DFT results

* intermetallic Ca2Rh(101) [I4/mcm, tetragonal], 11.5 Å slab: r²SCAN+SOC average DOS within approximately ±0.2 eV of the Fermi level 0.591 states/eV per atom
* WVS2Se2 [Pm, monoclinic]: PBEsol+DMFT largest local d moment surviving at long times in the paramagnet 0.530 Bohr magnetons, largest unscreened (instantaneous) d-shell local moment 1.844 Bohr magnetons
* intermetallic Ta2RuCo5 [Cmmm, orthorhombic], W incorporated on the Ta sublattice, 1-in-8 replacement: r²SCAN+SOC average DOS within approximately ±0.4 eV of the Fermi level 0.890 states/eV per atom
* Al8PAs5Sb2 [Cm, monoclinic], neutral As antisite on the Al site (site 8 of 8), 48 atoms per supercell, pure elements as reference: r²SCAN ΔEf 1.82 eV
* intermetallic CaAu2AgZn2 [P-3m1, trigonal], Hg incorporated on the Zn sublattice, 1-in-12 replacement: GGA-PBEsol ΔE_sub 0.25 eV
* Cd2Hg2SSe3 [Pm, monoclinic], Cl incorporated on the Se sublattice (site 1 of 3), 1-in-12 replacement: PET-OMat-S (machine-learned potential) ΔE_sub -0.70 eV
* GaAl4PAs4 [Imm2]: PET-MAD-S 1.6 (machine-learned potential) (remark: without LO-TO splitting) maximum zone-center phonon frequency (no LO-TO splitting) 424 1/cm
* intermetallic LuAu3(100) [Pmmn, orthorhombic], 4.9 Å slab: HISS+SOC work function 4.40 eV
* Mg2GeO4 [Pbam], (010) surface, 18.0 Å film: r²SCAN ionization potential (IP) 6.72 eV
* lanthanum platinum selenide La6PtSe5 [C2/m, monoclinic], (010) face, 6.4 Å slab: r²SCAN EA 2.58 eV
* nickel oxide NiO [R-3m, rhombohedral], Re incorporated on the Ni sublattice, 1-in-14 replacement: PBEsol+SOC (remark: doubtful: the moment doesn't fit the electron count, so bands are partly filled on this k-mesh) net μ_spin per cell 0.826 Bohr magnetons, maximum local spin moment 1.783 Bohr magnetons, largest magnitude of the atomic orbital moment μL 0.124 Bohr magnetons
* MgZnTe2 [I-42d], (110) surface, 20.0 Å film: MS-PBEl calculated E_gap 2.37 eV